DFT results

MACE-MPA-0 (machine-learned potential) gives N6Nb5Ta (space group P3m1) a formation energy of -0.78 eV per atom.
r2SCAN predicts that LaScSi2O7 (space group C2) has a formation energy of -3.44 eV per atom.
WC gives AsCuNa (space group P6_3/mmc) (remark: doubtful: it includes the strain energy of another functional's geometry) a formation energy of -0.19 eV per atom.
AM05 gives GaGeLa (space group I4_1md) a formation energy of -0.79 eV per atom.
MS2 predicts that As2In3Sb (space group I-4m2) has a formation energy of -0.17 eV per atom.
LDA gives Ba3HfO9Zr2 (space group Cmmm) (remark: doubtful: it includes the strain energy of another functional's geometry) a formation energy of -3.73 eV per atom.
MACE-MPA-0 (machine-learned potential) predicts that ScTaBO (space group P-6m2) has a formation energy of -1.39 eV per atom.
PET-MAD-S 1.6 (machine-learned potential) gives ZrN (space group P63/mmc) a formation energy of -1.97 eV per atom. In experiments on ZrN (Fm-3m), the formation enthalpy is -365.5 kJ/mol (298 K).